DFT results

formula & space group & system & functional & result \\
\hline
Y2Ca2CAs2 & P-6m2, hexagonal & (11-20) surface, thickness t = 10.4 Å & LDA & computed band gap 0.00 eV \\
Mg-Ag-Zn compound MgAg6Zn & P4/mmm, tetragonal & neutral Zn antisite on the Mg site, 32-atom simulation cell, with respect to the elemental phases & MACE-MPA-0 (machine-learned potential) & formation energy 0.54 eV \\
Ti2GeO6 & C222 & - & PBE & computed band gap 3.66 eV \\
InGa2As2Sb & Cm & Ge substituting for Ga, under -1% of biaxial strain in the (001) plane (on the ordered crystal's own axes), 1 in 10 & PBE+D3 & computed gap between filled and empty levels 0.000 eV \\
silver subfluoride (Ag2F) & P-3m1, trigonal & - & LDA & density of states within about 0.4 eV of the Fermi level 0.122 states/eV per atom \\
VSnSeS3 & - & sheet & PBEsol & computed band gap 0.00 eV \\
CdHgSSe & P3m1 & (11-20) surface, 4.2 Å film & PBEsol & ionization potential 5.78 eV \\
CsAlBr4 & Pnma & (001) surface, 15.4 Å film & WC & ionization potential 6.76 eV \\